DFT results

According to MACE-MPA-0 (machine-learned potential), Ti3Mo3Co7 (R3m) has an elastic constant C44 of 59.22 GPa.
According to EAM (force field), Co3Pd (P-6m2) has an elastic constant C44 of 52.85 GPa, a Voigt-Reuss-Hill Poisson ratio ν_VRH of 0.355, a polycrystalline P-wave velocity of 5.132 km s⁻¹, a transverse acoustic velocity vT in polycrystalline form of 2.431 km s⁻¹ and a Debye temperature from elastic constants of 353.6 K.
At the PET-OMat-S (machine-learned potential) level, Fe4Co3Pt (P4/mmm) shows an elastic constant C44 of 114.1 GPa.
According to PET-MAD-S 1.6 (machine-learned potential), Ga3As2Sb (I-4m2) has an elastic constant C44 of 47.76 GPa, a Voigt-Reuss-Hill Poisson ratio ν_VRH of 0.236, an empirically estimated Vickers hardness of 5.619 GPa, a polycrystalline P-wave velocity of 4.479 km s⁻¹, a transverse acoustic velocity vT in polycrystalline form of 2.632 km s⁻¹ and a Debye temperature from elastic constants of 297.9 K.
According to PET-OMat-S (machine-learned potential), Fe2RuNi2 (I4mm) has an elastic constant C44 of 124.6 GPa, a Voigt-Reuss-Hill Poisson ratio ν_VRH of 0.299, a polycrystalline P-wave velocity of 5.553 km s⁻¹, a transverse acoustic velocity vT in polycrystalline form of 2.972 km s⁻¹ and a Debye temperature from elastic constants of 434.3 K.
According to PET-OMat-S (machine-learned potential), NiPtTe2 (P-3m1) has an elastic constant C44 of 21.44 GPa, a Voigt-Reuss-Hill Poisson ratio ν_VRH of 0.385, a polycrystalline P-wave velocity of 3.634 km s⁻¹, a transverse acoustic velocity vT in polycrystalline form of 1.570 km s⁻¹ and a Debye temperature from elastic constants of 193.3 K.
At the Stillinger-Weber (force field) level, Cd6Se5Te (P3m1) shows an elastic constant C44 of 26.42 GPa, a Voigt-Reuss-Hill Poisson ratio ν_VRH of 0.266, a polycrystalline P-wave velocity of 3.906 km s⁻¹, a transverse acoustic velocity vT in polycrystalline form of 2.206 km s⁻¹ and a Debye temperature from elastic constants of 238.7 K.
According to SevenNet-0 (machine-learned potential), NbTa3 (P4/mmm) has an elastic constant C44 of 6.25 GPa, a Voigt-Reuss-Hill Poisson ratio ν_VRH of 0.473, a polycrystalline P-wave velocity of 3.778 km s⁻¹, a transverse acoustic velocity vT in polycrystalline form of 0.856 km s⁻¹ and a Debye temperature from elastic constants of 110.5 K. Experimentally, Nb0.25Ta0.75 (alloy, Im-3m) has a Debye temperature of 260 K.
At the PET-MAD-S 1.6 (machine-learned potential) level, HgPbSe2 (P4/mmm) shows an elastic constant C44 of 18.12 GPa, a Voigt-Reuss-Hill Poisson ratio ν_VRH of 0.302, a polycrystalline P-wave velocity of 3.102 km s⁻¹, a transverse acoustic velocity vT in polycrystalline form of 1.651 km s⁻¹ and a Debye temperature from elastic constants of 183.6 K.
According to PBEsol, α-W has an elastic constant C44 of 150.9 GPa. In the lab, it shows a C44 of 151 GPa (bcc, single crystal, 298 K).
At the PET-OMat-S (machine-learned potential) level, ThCo2 (P6/mmm) shows an elastic constant C44 of 21.44 GPa, a Voigt-Reuss-Hill Poisson ratio ν_VRH of 0.364, a polycrystalline P-wave velocity of 3.628 km s⁻¹, a transverse acoustic velocity vT in polycrystalline form of 1.678 km s⁻¹ and a Debye temperature from elastic constants of 215.3 K.
At the PBE level, InBNP (P3m1) (remark: doubtful) shows an elastic constant C44 of 48.82 GPa, a Voigt-Reuss-Hill Poisson ratio ν_VRH of 0.252, a polycrystalline P-wave velocity of 6.675 km s⁻¹, a transverse acoustic velocity vT in polycrystalline form of 3.841 km s⁻¹ and a Debye temperature from elastic constants of 524.1 K.